formula	symmetry	case	theory	remark	enthalpy of formation [eV atom⁻¹]
SnTiSe$_{4}$	C2/m, monoclinic	2D sheet, 1 layer	PET-OMAD-S (machine-learned potential)	doubtful: it includes the strain energy of another functional's geometry	-0.67
ordered Mg$_{0.5}$Cd$_{0.5}$Cl$_{2}$	C2/m, monoclinic	-	WC	doubtful: it includes the strain energy of another functional's geometry	-1.51
In2Sb2Te5Se	-	sheet	DFT-PBEsol	-	-0.16
InGaAl4N6	Cm	-	revPBE+D3(BJ)	doubtful: it includes the strain energy of another functional's geometry	-0.94
V4ON3	Pm-3m	-	DFT-PBEsol	doubtful: it includes the strain energy of another functional's geometry	-1.48
WHfN$_{2}$	P-6, hexagonal	-	PET-MAD-S 1.6 (machine-learned potential)	-	-1.07
Co2CuAl	C2/c	-	optB86b-vdW	doubtful: it includes the strain energy of another functional's geometry	-0.10
Ni$_{2}$Pd	P-3m1, trigonal	-	DFT-r2SCAN	doubtful: it includes the strain energy of another functional's geometry	0.08